LiFeP (P4/nmm), Pt dopant on a Fe site, on 1 of 8 sublattice sites by r2SCAN+rVV10 => density of states N(E) averaged over approximately EF ± 0.4 eV 0.361 states/eV per atom
Ga3AlN4 (P3m1), C substituting for N (site 3 of 4), 1 in 16 by PBE => unit-cell parameter a 3.195 angstrom, cell length c 10.46 angstrom, avg. dopant–NN distance (4 neighbors) 1.974 angstrom, relative change in volume per atom 0.666 %
GaAl5N6 (P3m1), C dopant on a N site (site 5 of 6), with 16.7% carbon by PBE => unit-cell parameter a 3.144 angstrom, cell length c 15.59 angstrom, avg. dopant–NN distance (4 neighbors) 2.013 angstrom, relative change in volume per atom 2.849 %
(010)-oriented Nb3CN2 surface (Immm), 6.6 Å slab by optB88-vdW => E_vac − EF 3.5 eV
(100)-oriented HfSiSe surface (P4/nmm), 8.9 Å slab by PBE => E_vac − EF 4.6 eV
(10-11)-oriented GeSb2Te4 surface (R-3m), 7.3 Å slab by PBE => density of states N(E) averaged over approximately EF ± 0.2 eV 0.509 states/eV per atom
Sc2Se2Te (R-3m), two-dimensional structure, 1-layer slab by HSE06 => VBM depth below vacuum 6.3 eV
WRuO4 (Cmmm), (010) surface, 3.4 Å film by PBEsol => surface energy γ 0.9 J m-2